DFT results

1. CoSi2 (Fm-3m, No. 225), fluorite-type structure, under a constant hydrostatic pressure of 8 GPa, in tension along [100], other stresses relaxed, stress and strain counted from the hydrostatic state: r²SCAN (remark: run without spin, though a magnetic state lies lower at the highest stress) relative change in volume ΔV/V0 under 1% tensile strain 0.2 %, relative change in volume ΔV/V0 under 2.5% tensile strain 0.6 %, relative change in volume ΔV/V0 under 5% tensile strain 1.2 %, relative change in volume ΔV/V0 under 7.5% tensile strain 1.8 %, relative change in volume ΔV/V0 under 10% tensile strain 2.4 %, relative change in volume ΔV/V0 under 12.5% tensile strain 3.0 %
2. amorphous InGaZnO4, Zn atom (neighbours O at 1.97, 2.05, 2.12 and 2.15 Å; H at 1.70 Å; nearest metal Ga at 2.87 Å; 1.7 Å from the defect) at interstitial H (charge -1; as H on metal; nearest metals Zn at 1.7 Å, Ga at 1.9 Å, In at 3.0 Å, In at 3.3 Å and Zn at 3.4 Å): HSE06 on r2SCAN geometries (remark: such values missed their lab check; a learned potential made the glass; usually not the lowest form at this charge) zinc-67 quadrupolar coupling C_Q -13.2 MHz, EFG asymmetry parameter η 0.64
3. methyl-terminated OSG (SiCOH) with Me/Si ≈ 0.33 (Si30C10O55H30 cell), over 5 cells of 125 atoms: r2SCAN+rVV10 (remark: the glass is a bond-switching model) computed median electronic gap at k = 0 including band tails 6.20 eV
4. interstitial F in amorphous In2O3, at a site where it rests at charge -1 as a fluoride ion, with F bonded to In at 2.15 Å, In at 2.19 Å, Fermi level at the conduction band minimum, against ½F2: HISS (remark: a learned potential made the glass; not checked against measurements; one site in one model) energy of formation for charge state -1 -3.06 eV
5. reaction Ti(CH3CH(CH3)O)(CH3C(CH3)O)* → Ti(CH3CH(CH3)O)* + CH3C(CH3)O* on Al-terminated Al3Ti(110): harmonic transition-state theory on optB88-vdW//rev-vdW-DF2 (remark: the same calculation in rev-vdW-DF2 missed its lab check on barriers; the saddle has no imaginary mode on a rigid slab) log10 of the backward rate constant in site⁻¹ s⁻¹ at 300 °C and unit coverages 9.8
6. bare Cu(111) slab, reaction [Cl]* + Ru(EtCp)2 → EtCp* + [Cl]Ru(EtCp) (Ru(EtCp)2 = bis(ethylcyclopentadienyl)ruthenium) at a full inhibitor layer of trichloro(propyl)silane (bound by Si(nPr)Cl3 → SiC3H7Cl2* + Cl*; 2.0 per nm²), 1.48 nm² cell: optB88-vdW//r2SCAN+rVV10 (remark: not checked against measurements) overall reaction energy, separated reactants to separated products 2.45 eV
7. gas-phase dissociative ionization e⁻ + MoCp2(OMe) → MoCp2⁺ + OCH3 + 2 e⁻: r2SCAN-D4//ωB97X-D3(BJ) (remark: not checked against measurements) Eth (thermochemical, 0 K) 8.50 eV
8. clean Si(001)-2×1, band of the Si-As stretch of AsH2 bonded to Si (mixed with the motion of the slab's own bonds; one mode per cell) at the reacting site after the step AsH3(g) → AsH2* + H* (at the two atoms of one dimer (bare Si and bare Ge)), 2.4 nm² cell: r2SCAN+rVV10 (remark: the product may have lower forms) mean internuclear distance r of the bonds taking part in the stretch 2.381 Å, Cartesian force constant of the bonded pair projected onto the bond axis 8.2 eV/Å²
9. OH-terminated α-cristobalite SiO2(101), 4.9 single SiOH/nm², reaction O-HfCl3* + H2Se → O-HfCl2(SeH)* + HCl (co-reactant's ligand exchange; following O-H* + HfCl4 → O-HfCl3* + HCl; the grafted Hf is bonded to one O and one OH of the surface), 1.63 nm² cell: HSE06-D3(BJ)//r2SCAN+rVV10 (remark: r2SCAN+rVV10 missed its lab check on barriers; a lower path may exist) activation barrier relative to the adsorbed state 0.92 eV, transition state energy with respect to the isolated reactants 0.41 eV, reverse activation energy from the adsorbed products 0.22 eV, Ea,overall incl. desorption (largest energy increase from any state to a later one) 1.05 eV
10. reactant complex of the gas-phase reaction HfCp2Cl2 + SiH(OSiH3)3 → Hf(Si(OSiH3)3)CpCl2 + CpH, singlet; second reactant: a molecular model of a hydride; surface modeled: silica: ωB97M-V//ωB97X-D3(BJ) (remark: not checked against measurements) ΔH(298 K) relative to separated reactants -29.8 kJ mol⁻¹
11. HfZrO4 (P-1, No. 2), Ge_Zr center, an ordered alloy: DD-RSH-CAM (remark: the carriers may be the host's own; a charge may not be stable) charge-state transition level (2+/0) referenced to the VBM 1.68 eV, charge-state transition level (2+/0) under the CBM 4.84 eV
12. gas-phase dissociative ionization e⁻ + CH2=CMeCOOMe → CH3OCO + CH3CCH2⁺ + 2 e⁻, parent molecule: methyl methacrylate: r2SCAN-D4//ωB97X-D3(BJ) Eth (thermochemical, 0 K) 11.58 eV
13. initially bare TiN(100), then modified (added F: 8.4 per nm²), recoil ejection of F from the surface, kick along the outward normal to the F atom, which has 1 F-Ti bond to the surface and is outermost, 0.71 nm² cell at 0 K, one trajectory after a recoil of 6.553 eV: r2SCAN molecular dynamics maximum restoring force on the F atom 3.90 eV/Å, fluorine height increase Δh at peak force 0.53 Å, emission angle with respect to the normal at the moment the fluorine escapes the surface 3 degrees, tangential kinetic energy of the fluorine atom as it breaks free of the surface 0.00 eV, slab kinetic energy as the F atom clears the surface 0.12 eV, greatest atomic displacement in the substrate at the instant the recoiling F escapes 0.18 Å
14. substitutional hydrogen on an oxygen site, H_O, in amorphous indium gallium zinc oxide (In:Ga:Zn = 1:3:6), Fermi level at the conduction band minimum, against ½O2 and ½H2: r²SCAN (remark: a learned potential made the glass; not checked against measurements; some of its traps are shallow in r2SCAN, and may ionise in a larger cell) standard deviation of the defect formation energy across sites (q = -1) 0.33 eV
15. gas-phase reaction Ge(OiPr)4 + HF → GeF(OiPr)3 + iPrOH: ωB97M(2)//PBE0-D3(BJ) (remark: not checked against measurements; the barrier from the reactants' complex may be much higher) apparent enthalpy barrier of the single step at 298 K, relative to infinitely separated reactants 26.2 kJ mol⁻¹
16. rutile TiO2 (P42/mnm, No. 136), Ta_i center: r²SCAN (remark: the guest may have taken a host atom's site) Bader charge of the Ta atom in charge state +5 3.07 e
17. gas-phase ion-pair formation e⁻ + ZnH(OtBu) → Zn(OtBu)⁺ + H⁻ + e⁻: PBE0-D3(BJ)//ωB97X-D3(BJ) (remark: not checked against measurements) Eth (thermochemical, 0 K) 10.69 eV
18. diamond-cubic Ge, Au_Ge center: r2SCAN with HSE06 band edges (remark: an unsure finite-size correction; spin-orbit coupling matters here, and is left out; less sure for a partly filled d or f shell; a charge may not be stable; this method missed its lab check) charge-state transition level (+/0) referenced to the VBM 0.09 eV, charge-state transition level (+/0) under the CBM 0.67 eV; vs measured: Ge (Fd-3m): defect level above the valence band = 0.05 eV (for Au, donor level), defect level below the conduction band = 0.62 eV (for Au, 300 K, donor)
19. amorphous In-Ga-Zn oxide (In:Ga:Zn = 2:1:1), O atom (neighbours Ga at 1.91 Å (which has 5 O), In at 2.05 Å (5 O), In at 2.25 Å (6 O), In at 2.36 Å (6 O)), defect-free, quenched sample 3, 1 eV broadening, energy scale calibrated to ZnO's measured peak: r2SCAN with half a core hole (remark: not checked against measurements; a learned potential made the glass) O K-edge absorption cross section at the 1st of 4 peaks 0.78 Mb, peak absorption cross section at the oxygen K edge (2nd peak out of 4) 1.02 Mb, oxygen K-edge X-ray absorption cross section at peak 3 of 4 0.94 Mb, O K-edge absorption cross section at the 4th of 4 peaks 0.48 Mb
20. NbPdSi (Pnma, No. 62), r2SCAN structure, axes b < a < c: r²SCAN Sharvin conductance per unit area through the (111) plane 0.387 ×10¹⁵ S/m²
21. third transition state in the aqueous cleavage of the Ge-H bond of GeF3-H by HF, 3 further explicit waters, etchant at 1 mol/L, associative path; at this point: Ge-H breaks and H transfer: ωB97M-V/SMD//B3LYP-D4 Wiberg index of the scissile Ge–H bond to the leaving group 0.27, q_IAO(central Ge) 1.83 e, intrinsic atomic orbital (IAO) charge of the departing hydrogen -0.12 e
22. bulk solid phase of MgCl2 (R-3m), etch reaction MgCl2(s) + 2 H(Me2amd)(g) → Mg(Me2amd)2(g) + 2 HCl(g) (Me2amd = N,N'-dimethylacetamidinate): HSE06-D3(BJ)//r2SCAN+rVV10 (remark: only r2SCAN+rVV10 has a lab check's verdict) overall reaction energy per removed atom 3.39 eV
23. c-BN, Sb_B center: G0W0 from r2SCAN + r2SCAN relaxation energies (remark: an unsure finite-size correction; the host's gap may be too narrow; not converged with the cell's size; not checked against measurements) charge-state transition level (2+/+) referenced to the VBM 4.31 eV
24. Br2 on the 0.25 ML hcp-O (2×2) precovered Ru(0001) surface, coverage 0.99 per nm², reacted: split into 2 × Br (on Ru), 1 Br-Br bond opened: vdW-DF2 shortest bond length between an Br atom of the adsorbate and an Ru atom of the surface 2.67 Å